We ran DFT-HSE06 on the (110) facet of tetragonal Cu$_{4}$As in I4/m (8.2 Å film) and found that its density of states within about 0.2 eV of the Fermi level is 0.193 states/eV per atom.
When AlP3 in R-3m is calculated with DFT-PBEsol, the density of states within about 0.2 eV of the Fermi level is 0.089 states/eV per atom, the shear modulus (Hill average) is 41.68 GPa, the Young's modulus (Hill average) is 106.5 GPa, the elastic constant C11 is 168.1 GPa, the elastic constant C12 is 55.11 GPa and the elastic constant C13 is 43.92 GPa.
We ran SOGGA on the (110) facet of tetragonal Ta$_{5}$W$_{4}$Cu in P4/mmm (6.8 Å film) and found that its density of states within about 0.2 eV of the Fermi level is 1.005 states/eV per atom.
We ran DFT-r2SCAN on the (10-10) facet of trigonal V$_{3}$Mo$_{2}$Cr$_{4}$ in P-3m1 (10.8 Å film) and found that its density of states within about 0.2 eV of the Fermi level is 0.789 states/eV per atom.
When the (110) facet of tetragonal Sc$_{4}$NiCu$_{3}$ in P4/mmm (11.2 Å film) is calculated with DFT-HSE06, the density of states within about 0.2 eV of the Fermi level is 0.609 states/eV per atom.
We ran AM05 on the (110) facet of tetragonal Pt$_{4}$AuCu in P4/mmm (7.8 Å film) and found that its density of states within about 0.2 eV of the Fermi level is 1.220 states/eV per atom.
When the (10-10) facet of trigonal Sc$_{3}$As$_{2}$S in P-3m1 (13.1 Å film) is calculated with r2SCAN+D3(BJ), the density of states within about 0.2 eV of the Fermi level is 0.577 states/eV per atom.
We ran DFT-HSE06 on the (100) facet of tetragonal SrSnS$_{2}$F in P4/nmm (3.9 Å film) and found that its density of states within about 0.2 eV of the Fermi level is 0.364 states/eV per atom.